At the PBEsol level, ScPdSi (P-6m2) shows an elastic modulus C33 of 148.6 GPa, an elastic modulus C44 of 59.64 GPa, an intraband plasma frequency ωp (isotropic average) of 3.734 eV, an in-plane Drude plasma frequency of 3.119 eV, an intraband plasma frequency ωp (E ∥ c) of 4.729 eV and an orientationally averaged ρλ figure of merit of 17.86 10⁻¹⁶ Ω m².
At the r2SCAN+D3(BJ) level, HfSnSe3Te (P3m1) shows an elastic modulus C33 of 31.54 GPa, an elastic modulus C44 of 9.30 GPa and a Poisson's ratio (Hill) of 0.240.